{"formula": "hydroxylated α-Al2O3(0001) slab bearing 15.3 bridge-bonded OH per nm²", "case": "etch step *Al + *OH + HF(g) + HF(g) → *Al-F + HF(g) + H2O(g) (HF turning OH into H2O, with a second HF as the proton's relay), 1.37 nm² cell", "xc": "r2SCAN+rVV10", "remark": "the saddle covers only a later part of the step", "ZPE correction to Ea (from the adsorbed state) [eV]": 0.01, "zero-point vibrational energy correction to the TS energy, with separated reactants as the zero of energy [eV]": 0.14}